Computed values

According to HSE06, BC₃Ga₄Zr₈ (R-3m) (remark: doubtful: it includes the strain energy of another functional's geometry) has a formation energy from the elements of -0.79 eV per atom.
At the r²SCAN level, AlAu₄In₃Ti₄ (Imm2) shows a mean atomic volume of 17.9 A^3/atom.
At the PET-OMat-S (machine-learned potential) level, LaSnZr₂ (Cmcm) shows a lowest Γ-point phonon frequency excluding acoustic modes (imaginary reported as negative) of 53.60 1/cm.
According to HSE06, the (100) calcium metastannate surface (Pnma) (5.7 Å thick film) has a specific surface energy of 1.18 J m⁻².